Computed values

Crystal; Space group; System; Functional; Remark; Result
Cd7ZnTe8; F-43m; Sm on Cd's site, site 24g at 0.0 0.25 0.25, in the growth that favours it most; r2SCAN+rVV10 with HSE06 band edges; -; formation energy with Fermi level in mid gap 1.06 eV
Bi2GeO5; Cmc21; O vacancy, site 8b at 0.25 0.01 0.72; r2SCAN with HSE06 band edges; further charges may be stable; "zero phonon line (hole capture at charge 0) 2.44 eV; relaxation energy (hole capture at charge 0) 0.89 eV; mean phonon energy (hole capture at charge 0) 37 meV; lower bound on the Huang Rhys factor (hole capture at charge 0) 24.2; classical barrier to nonradiative capture (hole capture at charge 0) 0.67 eV; emission peak if radiative (hole capture at charge 0) 1.54 eV"
merwinite (Ca3MgSi2O8); -; (1 0 1)-oriented surface, Ca termination above Ca2O2, from the bulk band edges; r²SCAN; -; electron affinity -0.59 eV
AuSc3O6; P-1; (1 0 0)-oriented surface, O termination above Sc; r²SCAN; -; surface energy 1.50 J/m2